MgTe<sub>2</sub>Zn (space group P-4m2, no. 115) by PBE+D3 -> electron effective mass 0.12 electron masses
CaMg2N2 (space group P-3m1) by GGA-PBEsol -> electron effective mass 0.22 electron masses
Ca4Se3O (space group Pm-3m) by GGA-PBEsol -> electron effective mass 0.38 electron masses
rock-salt NaCl (space group Fm-3m) by r²SCAN -> electron effective mass 0.40 electron masses
LiF (space group Fm-3m) by GGA-PBE -> electron effective mass 0.87 electron masses
ZB indium monophosphide, uniaxial strain ε = -1.2% along [110] by GGA-PBE -> electron effective mass 0.04 electron masses; vs experiment: unstrained InP (zincblende, F-43m): electron mass 0.077 m_e (300 K)
B<sub>2</sub>NP (space group P-4m2, no. 115), -1% biaxial strain parallel to (001) by GGA-PBEsol (remark: doubtful) -> electron effective mass 0.31 electron masses
ZrHfO4 (space group I41/a), on the lattice of ZrGeO4 by GGA-PBEsol -> electron effective mass 1.02 electron masses